Compound & Space group & Case & Method & Substitution energy [eV] \\
\hline
tetragonal K$_{2}$MnV$_{2}$O$_{7}$ & P$\bar{4}$2$_{1}$m & $\mathrm{Zr_{V}}$ center, 1 in 4 & DFT-PBEsol & -0.66 \\
rhombohedral Cu$_{6}$Hg$_{3}$As$_{4}$S$_{12}$ & R3 & $\mathrm{P_{S}}$ center (site 4 of 4), 1 in 12 & DFT-PBEsol & 0.81 \\